Calculated properties

Compound & Symmetry & System & Theory & Average volume per atom [Å^3/atom] \\
\hline
Mg2C3 & C2/m & +1.2% uniaxial strain along [001] & DFT (LDA) & 10 \\
LaNi2Ga5 & Immm & - & DFT-PBEsol & 16 \\
RuLa$_{3}$Sb & Pm-3m & - & DFT-PBEsol & 31 \\
GaCd$_{2}$CuSe$_{4}$ & I-4 & biaxially strained by -2.4% in the (110) plane & DFT-PBEsol & 24 \\